Calculated properties

tetragonal AuCaAs (space group I41md) was studied in PBEsol, where its ΔHf equals -0.81 eV per atom.
Within MACE-MPA-0 (machine-learned potential), tetragonal Ni2PtCoN (space group P4/mmm) (remark: not the ground state) is found to have a ΔHf of -0.02 eV per atom.